First-principles data

compound; system; functional; average distance between the defect N and its 3 neighbouring Si atoms in a supercell of 64 lattice sites sampled at a single k-point [Å]; average distance between the defect C and its 2 neighbouring Si atoms in a supercell of 64 lattice sites sampled at a single k-point [Å]; net spin magnetic moment [μB]
diamond cubic Si; defect pair of carbon on a lattice site and an interstitial nitrogen atom (C_Si–N_i), q = 0, point group C1; r2SCAN; 1.768; 1.951; 1